DFT results

According to HSE06 on r2SCAN geometries, an O atom (bonded to 2 In and 1 Ga; 3.94 Å from the defect) at interstitial H (charge -1; as a hydroxyl; nearest metals Zn at 2.5 Å, In at 2.8 Å, Ga at 2.9 Å, In at 2.9 Å and Ga at 3.5 Å) in low-density amorphous structure of InGaZnO4 at 4.75 grams per cubic centimetre (remark: such values missed their lab check; a learned potential made the glass; it may ionize in a larger cell; metals trap two of the electrons, and in HSE06 such forms are almost never as stable as charge +1; includes a lasting rearrangement of the glass) has a quadrupole coupling C_Q of ¹⁷O of 6.42 MHz.
At the RPBE level, GaMe adsorbed on bare Cu(111) (molecular adsorbate, areal density 1.14 nm⁻²) shows a shortest bond from adsorbate Ga to surface Cu of 2.46 Å.
At the hybrid DFT (HSE06) level, La incorporated on the Sb sublattice in alpha-Sb2Te3 (remark: this method missed its lab check) shows an only stable charge of 0.00 e.
According to PBEsol on HSE06 geometries, a Ta interstitial in 4H-SiC (4H polytype, charge 0, spin 1/2, about C3v symmetry, nucleus: Si with 4 C at 1.86 to 1.88 Å, 4.98 Å from the atom with the most spin, mean of 3 alike) has a net spin on the atom (in its Voronoi cell) of 0.004 electrons.
At the DFT-PBEsol level, the band of the C-C stretch of CH bonded to two C and Ru (mixed with the bend of CH bonded to two C and Ru; the lower in wavenumber of 2 such; 2 modes per cell) at the reacting site after the step O-H* + Ru(EtCp)(dmpd) → O-Ru(EtCp)* + Hdmpd (dmpd = 2,4-dimethylpentadienyl) on low-cristobalite SiO2(101) (single-silanol coverage: 4.9 nm⁻²) (simulation cell of 1.6 nm²) (remark: not checked against measurements; the product may have lower forms) shows an infrared intensity (per cell, field normal to the surface) of 2.2 km/mol.
At the r2SCAN+rVV10 level, the etch step *Hf + *NH2 + HF(g) + NH3(g) → *Hf-F + NH3(g) + NH3(g) (HF turning NH2 into NH3, with NH3 as the proton's relay) on aminated (001) surface of monoclinic HfO2, with 3.8 bridging NH2 and 3.8 bridging OH per nm² (cell area 1.06 nm²) (remark: not checked against measurements; the surface is metastable, as it has a lower form) shows a co-adsorption energy of both molecules before reaction (negative if bound) of -1.47 eV, a reaction energy (from the separated reactants to the separated products) of -0.30 eV, a reaction energy (from the separated reactants to the separated products, at the best site found) of -1.10 eV and a reaction energy (from the separated reactants to the adsorbed products, before desorption) of -2.00 eV.
According to ωB97X-D3(BJ), gaseous Mo(MeCp)⁺ (triplet, cation of: (methylcyclopentadienyl)molybdenum) has a zero-point energy of 3.053 eV.
At the transition-state theory on rev-vdW-DF2 with r2SCAN+rVV10's prefactor level, one Ga atom adsorbed on clean p(2×2)-reconstructed Si(100) with asymmetric dimers (remark: the same calculation in r2SCAN+rVV10 missed its lab check on barriers; a lower route may have been missed) shows a rate per path of hopping in the easiest direction (25 °C) of 620000 s⁻¹, a rate per path of hopping in the easiest direction (100 °C) of 1.5e+07 s⁻¹, a rate per path of hopping in the easiest direction (250 °C) of 5.4e+08 s⁻¹ and a rate per path of hopping in the easiest direction (400 °C) of 4e+09 s⁻¹.
At the detailed balance with unit sticking on rev-vdW-DF2 level, CHCCHCHCCH adsorbed on Ru(10-11) (remark: this method missed its lab check on binding energies) shows a log10 of the desorption rate constant in s⁻¹ (200 °C) of -52.6, a log10 of the desorption rate constant in s⁻¹ (300 °C) of -39.9 and a log10 of the desorption rate constant in s⁻¹ (400 °C) of -31.0.
According to DFT (r2SCAN), the O-Ge pair (O_i–Ge_Zr) in m-ZrO2 (charge state +2, at the O site coordinated by 3 Zr at 2.05–2.16 Å) (remark: such values missed their lab check) has an initial-state O 1s binding-energy shift from the perfect crystal (one atom 3.0 Å from the defect's centre, the lower in value of 2 sorts there) of 0.22 eV, an initial-state O 1s binding-energy shift from the perfect crystal (one atom 3.0 Å from the defect's centre, the higher in value of 2 sorts there) of 3.22 eV, an initial-state O 1s binding-energy shift from the perfect crystal (one atom 3.1 Å from the defect's centre) of 0.39 eV, an initial-state O 1s binding-energy shift from the perfect crystal (one atom 3.2 Å from the defect's centre) of 0.17 eV and an initial-state O 1s binding-energy shift from the perfect crystal (one atom 3.7 Å from the defect's centre) of 0.98 eV.
According to ωB97M-V//ωB97X-D3(BJ), gaseous ZnPh (name: phenylzinc) has a change in the cation's energy on relaxing from the neutral's geometry of -0.13 eV and a change in the anion's energy on relaxing from the neutral's geometry of -0.09 eV.
According to r2SCAN + defect scattering theory, a Ge interstitial in CoSi2 (space group Fm-3m) (remark: not checked against measurements) has a residual resistivity in the dilute limit of 5.79 μΩ cm per at.%.
According to r2SCAN+rVV10, a pseudomorphic Ti overlayer on Pd(110) (1 ML coverage) (remark: the slab's magnetism may be an artefact) has a work function of 3.46 eV, a shortest distance from the first layer to substrate Pd of 2.49 Å, a Bader charge per atom of the first layer of 1.10 e, a magnitude of the top layer's Hirshfeld spin moment per atom of 1.00 μB and a top layer's d-band centre relative to the Fermi level of 0.69 eV.
At the DFT (r2SCAN) level, an In atom (bonded to 6 O; 3.87 Å from the defect) (the lower in shift of 2 such) at an O vacancy holding two H (charge 0; as two H on metals; the missing O was bonded to 2 In and 2 Zn; nearest metals Zn at 2.0 Å, In at 2.1 Å, In at 2.2 Å, Zn at 2.5 Å and Zn at 3.4 Å) in amorphous In-Ga-Zn oxide (In:Ga:Zn = 2:1:1) (remark: not checked against measurements; a learned potential made the glass; with the core hole its sign may differ) shows an initial-state In 1s binding-energy shift (relative to its element's mean in the defect-free film) of 0.00 eV and an initial-state In 1s binding-energy shift (relative to the same atom without the defect) of 0.12 eV.
At the LAK + Boltzmann transport level, face-centred cubic aluminum (111) with a thin melt-quenched SiOCH cap layer (52 atoms/nm² layer, averaged over 2 samples, 111 Å² surface cell) (remark: the same calculation in r2SCAN missed its lab check; a learned potential made the layer) shows a diffuseness 1 - p of electron scattering (share of drift momentum lost, 0 if specular) of 0.872 and an added resistivity times thickness per surface of a thick film of 8.43 μΩ cm nm.
According to r2SCAN+rVV10, (Lu, Ta) co-doped monoclinic HfO2 (P21/c) with 6.25% Lu and 6.25% Ta on the cation sites (stress-free, Hf28Lu2Ta2O64 SQS supercell, one configuration) (remark: not checked against measurements) has a mean optical permittivity of 4.62.
According to RPBE, bcc Mo Σ3 (112)[1-10] symmetric tilt grain boundary containing Ge solute (A = 0.73 nm² per solute) (remark: only its sign in r2SCAN was checked against measurements) has a Rice-Wang change in the work of separation per solute atom (negative if embrittling) (solute at its most stable site on either fracture surface) of -1.59 eV.
At the scalar-relativistic r2SCAN level, the As–Br pair (neutral atoms, isolated) (interaction energy as a fraction of the bare internuclear repulsion, lowest state identified) (remark: not checked against measurements) shows a screening function (0.6 Å apart) of 0.0379, a screening function (0.7 Å apart) of 0.0245, a screening function (0.8 Å apart) of 0.0163, a screening function (0.9 Å apart) of 0.0113, a screening function (1 Å apart) of 0.00808 and a screening function (1.1 Å apart) of 0.00583.
According to PBE0-D3(BJ)//ωB97X-D3(BJ), H atom elimination from TeH(SH) upon gas-phase electron capture to leave the Te(SH)⁻ anion (remark: not checked against measurements) has a thermochemical threshold energy at 0 K of 0.54 eV.
At the DFT-PBEsol level, adsorbed Ni cluster of size n = 5 on an isolated MoS2 monolayer with a 1/16 fraction of S vacancies in its top S plane (most favorable adsorption geometry found, cluster unreacted with the surface) (remark: the same calculation in r2SCAN+rVV10 missed its lab check; rests on an intact structure that is metastable against reacting with the surface) shows an energy per atom relative to the bulk metal of 1.00 eV and a binding energy per atom against free atoms (positive if bound) of 4.46 eV.
At the r2SCAN+rVV10//rev-vdW-DF2 level, the surface dissociation step O2(ad) → 2 O(ad) on rhodium(111) with a pre-existing chlorine coverage of 4.0 atoms per nm² (A = 1.01 nm²) (remark: the same calculation in rev-vdW-DF2 missed its lab check on clean surfaces' barriers; any barrier to entering the layer is left out; the slab's lower magnetic state isn't used) shows an energy of the transition state relative to the gas-phase reactant of -1.24 eV.
According to r2SCAN ΔSCF on r2SCAN+rVV10 geometries, a surface O atom (bonded to Ir, and to Ta of the adsorbate; 0.7 Å above the adsorbate-free surface's top heavy atom) beside intact adsorbed TaCl5 on Ir(111) with a quarter monolayer of O adsorbed at fcc hollows in a (2×2) pattern (adsorbate coverage of 0.98 per nm²) (remark: its lab check passed, but had no case like this; at best metastable, as a reacted form is lower; a bond of the surface opens) has a core-level O 1s binding energy (from the Fermi level, calibrated to one measured line) of 529.75 eV.
At the r2SCAN+rVV10 level, a free-standing (201) film of 5 cation layers cut from antipolar orthorhombic (Pbca) Hf0.5Zr0.5O2 (indexed on a 10.0 × 5.2 × 5.1 Å cell, Hf and Zr in alternate planes, bare) (remark: not checked against measurements; it may have no barrier to the lower form; only metastable) shows a polar displacement of the cations relative to the anions in the film's middle (in-plane magnitude) of 0.070 Å and a polar displacement of the cations relative to the anions in the film's middle (out-of-plane magnitude) of 0.012 Å.
At the HISS level, Ag incorporated on the Si sublattice in beta-Si3N4 (total spin moment of 3 μB in the 0 charge state and 2 μB in the -1 charge state) (remark: from an extrapolated curve; such barriers missed their lab check, and real ones can be far lower) shows a classical capture barrier from the configuration-coordinate curves (hole capture at charge -1) of 0.14 eV.
At the r2SCAN + T-matrix and Boltzmann transport level, Li incorporated on the Al sublattice in AlAs (defects of charge -2 at 1 × 10²⁰ cm⁻³, no scattering by free electrons or holes) (remark: this method missed its lab check on dopants that give free carriers; the defect's scattering is probably a little low; the change in the bonds probably reaches beyond the atoms calculated) shows a lattice thermal conductivity at 200 K of 54.7 W/(m K), a lattice thermal conductivity at 400 K of 31.7 W/(m K) and a lattice thermal conductivity at 600 K of 23.0 W/(m K).
At the ωB97X-D3(BJ) level, gaseous SbO2Br⁻ (doublet, anion of: bromodioxoantimony) shows a harmonic wavenumber (mode 1 of 6 in ascending order) of 137 cm-1, a harmonic wavenumber (mode 2 of 6 in ascending order) of 154 cm-1, a harmonic wavenumber (mode 3 of 6 in ascending order) of 214 cm-1, a harmonic wavenumber (mode 4 of 6 in ascending order) of 237 cm-1, a harmonic wavenumber (mode 5 of 6 in ascending order) of 732 cm-1 and a harmonic wavenumber (mode 6 of 6 in ascending order) of 772 cm-1.
According to DFT (r2SCAN), a Ga atom (bonded to 4 O; 3.97 Å from the defect) at interstitial H (charge +1; as a hydroxyl; nearest metals Zn at 2.4 Å, Zn at 2.5 Å, In at 2.6 Å, Zn at 2.7 Å and Zn at 3.0 Å) in amorphous indium gallium zinc oxide with an atomic ratio of In:Ga:Zn = 1:3:2 (remark: such values missed their lab check; a learned potential made the glass; the sign means little, as η is near 1) has a quadrupole coupling C_Q of ⁷¹Ga of -17.4 MHz and a field-gradient asymmetry η of 0.97.
At the ωB97X-D3(BJ) level, gaseous WO2(NH2)⁻ (singlet, anion of: amidodioxotungsten) shows a zero-point energy of 0.826 eV, a lowest harmonic wavenumber of 118 cm-1 and a highest harmonic wavenumber of 3693 cm-1.
According to PBEsol on HSE06 geometries, the vacancy-vacancy pair (V_Si–V_Ge) in zinc blende Si0.5Ge0.5 (space group F-43m) (an ordered alloy, charge +1, spin 1/2, about Cs symmetry, nucleus: Ge with 3 Si at 2.38 to 2.40 Å, 6.11 Å from the atom with the most spin) has a net spin on the atom (in its Voronoi cell) of 0.196 electrons.
According to r2SCAN+rVV10, the reaction [C6H13S]* + Ru(tmm)(CO)3 → [C6H13S]Ru(tmm)(CO)2* + CO (Ru(tmm)(CO)3 = tricarbonyl(trimethylenemethane)ruthenium) at a full inhibitor layer of hexanethiol (bound by HexSH → C6H13S* + ½ H2; 5.6 per nm²) on bare TiN(100) slab (supercell area of 1.78 nm²) (remark: not checked against measurements; from a constrained structure, not a true saddle; its electronic state is in doubt) has an activation barrier (from the adsorbed state) of 6.78 eV.
At the ωB97M-V/SMD//B3LYP-D4 level, the second transition state in the aqueous oxidation of the Si-Ge bond of SiH2(OH)-Ge(SiH3)3 (a cluster model of SiGe) by HO2⁻ (3 further explicit waters, etchant at 1 mol/L, multistep oxidation; at this point: Ge-O forms, Si-Ge breaks, O-O breaks and H transfer) shows a Si-Ge Wiberg bond order (bond to the leaving group) of 0.52, an intrinsic atomic orbital charge on the central Si of 1.14 e and an intrinsic atomic orbital charge on the leaving Ge of -0.37 e.
According to rev-vdW-DF2, the decomposition of the HCl adsorbate to Cl and H adatoms on tungsten (110) (remark: not checked against measurements) has a reaction energy (each species adsorbed separately) of -2.37 eV.